Computed values

Within HSE06, a Ga vacancy near the interface of Al2O3 on In0.5Ga0.5As(110) (9.1 Å into the In0.5Ga0.5As from interface 2, the lower (110) face of In0.5Ga0.5As against Al2O3, at a site bonded to 4 As) (remark: one site in one model; a metastable level; this method missed its lab check; includes rebonding) is found to have a defect transition level above the valence band of In₀.₅Ga₀.₅As for charge -2 → -1, without lattice relaxation after the transition of 0.05 eV, a lattice relaxation energy following the vertical -2 → -1 transition of 0.19 eV and a mass-weighted displacement ΔQ between charge states -1 and -2 of 11.1 amu^½ Å.
Within r2SCAN, Ir on Zr's site in Zr (P63/mmc) (remark: not checked against measurements) is found to have a solution energy of Ir relative to bulk Ir of -0.73 eV.
Within r²SCAN+rVV10, the band of the bend of OH bonded to three La (mixed with the bend of OH bonded to two La; the 2nd highest in wavenumber of 4 such; one mode per cell) at the reacting site before the step O-H* + HfCl4 → O-HfCl3* + HCl on hydroxylated hexagonal La2O3(0001), with 10.0 OH per nm² (1.2 nm² cell) (remark: not checked against measurements; one of several forms of this termination) is found to have a per-cell infrared absorption intensity for light polarized normal to the surface of 6.6 km/mol.
Sb₂Te₃ (R3̄m, no. 166) (tetradymite structure, shear on the (0001) plane in the [21̄1̄0] direction, all other stress components relaxed) was studied in r²SCAN+rVV10, where its Sb-Te bond length (most elongated bond of this type) under a shear strain of 0% equals 3.172 Å, its Sb-Te bond length (most elongated bond of this type) under a shear strain of 1.4% equals 3.176 Å, its Sb-Te bond length (most elongated bond of this type) under a shear strain of 2.4% equals 3.176 Å, its Sb-Te bond length (most elongated bond of this type) under a shear strain of 3% equals 3.176 Å, its Sb-Te bond length (most elongated bond of this type) under a shear strain of 3.5% equals 3.176 Å and its Sb-Te bond length (most elongated bond of this type) under a shear strain of 4.4% equals 3.176 Å.
the reaction of HF with Sn(OH)₂F–OSn(OH)₃ (model compound for SnO₂) that cleaves the Sn–O linkage in aqueous solution (extra explicit waters: 3, etchant: 1 M, path: new group binds to the metal first) was studied in LC-ωPBE-D3(BJ)/SMD//B3LYP-D4 (remark: this method missed its lab check; the change with temperature is unreliable; the metal has fewer neighbors than in many solids, so may react far more easily than its film; the metal may hold too few waters; ωB97M-V's barriers on metals are below measured ones; forms with a further bridge, which can be much lower, were left out), where its log10 of the per-bond transition state theory rate in s⁻¹ at 80 °C in 1 M etchant equals 4.6.
Within harmonic transition-state theory on rev-vdW-DF2, the reaction H2* → 2 H* on Al-terminated γ-TiAl(110) precovered with 13.9 N per nm² (simulation cell of 1.37 nm² in the surface plane) (remark: this method missed its lab check on clean surfaces' barriers; the surface itself rearranges; the layer rearranges into a lower form than its reference; an adsorbed state may be short-lived; the layer has a lower arrangement that the search missed; counts from the reactant's rearranged layer; the top may be too high, as its layer is in a higher form than the reactant's; may include a further rebuilding of the surface; a lower path may have been missed) is found to have a log10(k1/s⁻¹), forward step, T = 200 °C of 7.6, a log10(k1/s⁻¹), forward step, T = 300 °C of 8.5 and a log10(k1/s⁻¹), forward step, T = 400 °C of 9.0.
A calcium vacancy next to an aluminum atom occupying a calcium lattice site in α-CaF₂ (at the energy minimum of the migration path) was studied in r2SCAN (remark: a rival form or path lies close; not checked against measurements), where its lowest diagonal component of the elastic dipole tensor in its principal axes, for charge state -1 and a Fermi level at the valence band edge (positive if it swells the crystal) equals 3.2 eV, its second-largest principal value of the elastic dipole tensor Pij at q = -1 with the Fermi level at the valence band edge (positive sign for expansion) equals 4.7 eV and its P_max(q = -1, EF = E_VBM), largest eigenvalue of the elastic dipole tensor (positive = expansion) equals 6.2 eV.
self-trapped holes (a peroxide at charge +2) in amorphous In-Ga oxide (In:Ga = 1:5) (on atoms within a few Å of an O site at the top of the valence band, originally bonded to Ga at 1.77 Å, Ga at 1.78 Å, Fermi level at the conduction band minimum, against the perfect film) was studied in DD-PBE0 (remark: a learned potential made the glass; not checked against measurements, and a related check on crystals missed; a single hole may be bound too weakly; one site in one model), where its E_f (q = +1) equals 2.81 eV.
Within HSE06 on r²SCAN geometries, an O atom (bonded to 1 Ga and 3 Zn; 2.41 Å from the defect) at an O vacancy (charge 0; the missing O was bonded to 2 In and 2 Zn; nearest metals In at 1.5 Å, Zn at 1.8 Å, Zn at 2.2 Å, Ga at 3.0 Å and In at 3.1 Å) in amorphous oxide with a metal composition of In:Ga:Zn = 1:1:4 (remark: such values missed their lab check; a learned potential made the glass) is found to have a ¹⁷O NMR quadrupolar coupling parameter C_Q of 3.77 MHz.
An O atom (bonded to 1 Ga and 3 Zn; 3.09 Å from the defect) at interstitial H (charge -1; as a hydroxyl; nearest metals Ga at 2.5 Å, Zn at 2.6 Å, Zn at 2.7 Å, Zn at 2.8 Å and Ga at 2.8 Å) in amorphous Ga-Zn oxide (Ga:Zn = 1:2) was studied in LAK on r²SCAN geometries (remark: such values missed their lab check; a learned potential made the glass; metals trap two of the electrons, and in HSE06 such forms are almost never as stable as charge +1), where its ¹⁷O NMR quadrupolar coupling parameter C_Q equals -3.52 MHz.
Within DD-PBE0 on HSE06 geometries, a mercury atom occupying a magnesium lattice site in MgO (charge +1, spin 1/2, about D4h symmetry, nucleus: Hg with 6 O at 2.17 to 2.29 Å, part of the defect and with the most spin) (remark: the isotropic part lacks core polarization) is found to have a ¹⁹⁹Hg isotropic hyperfine coupling constant A_iso of -2216 MHz and an anisotropic ¹⁹⁹Hg hyperfine constant b (A∥ = a + 2b) of -139 MHz.
Within r²SCAN on HSE06 geometries, an oxygen vacancy next to an aluminum atom occupying a silicon lattice site in ZrSiO₄ (I4₁/amd, no. 141) (charge +2, spin 1/2, about C1 symmetry, nucleus: Al with 4 O at 1.69 to 1.85 Å, part of the defect, 2.83 Å from the atom with the most spin) is found to have an e²qQ/h of ²⁷Al of -18.0 MHz and a local spin population from Voronoi analysis of -0.001 electrons.